Computed values

With HSE06, we obtain for substitutional sulfur on the nitrogen site next to substitutional carbon on the boron site in cubic boron nitride (charge +1, spin 1/2, about C3v symmetry, nucleus: B with 3 N at 1.53 to 1.54 Å and 1 S at 1.77 Å, 3.08 Å from the atom with the most spin, mean of 3 alike) (remark: in a test radical the isotropic part was over 25% off the all-electron value) a principal ¹¹B hyperfine coupling constant of smallest magnitude of -5.82 MHz, an intermediate-magnitude principal value of A(¹¹B) of -6.74 MHz, a largest-magnitude principal value of the ¹¹B hyperfine tensor of -7.68 MHz and a core polarisation term of the ¹¹B isotropic HFCC of 0.67 MHz.